optB86b-vdW on r²SCAN geometries predicts that lithium impurity atoms dissolved in ZrN (zirconium(III) nitride) in Fm-3m, no. 225 (rich limits from the elemental reference phases or the onset of spontaneous vacancy formation, neglecting secondary compound phases) (remark: the same calculation in r2SCAN missed its lab check) has an equilibrium activation energy for diffusion by the Zr vacancy mechanism, relative to its most stable site (Zr-rich limit) of 6.24 eV and an equilibrium activation energy Q for diffusion via Zr vacancies in the N-rich limit, measured from its lowest-energy site of 3.42 eV.